Compound; Case; Functional; Remark; ΔE_form with H2O, CH4 and H2 gases as the energy reference [eV]
HCOO adsorbed on Ru(0001) precovered with 1.3 dmpd per nm²; 1.59 nm² cell, dmpd: 2,4-dimethylpentadienyl; r²SCAN+rVV10//rev-vdW-DF2; the same calculation in rev-vdW-DF2 missed its lab check on clean surfaces; 0.64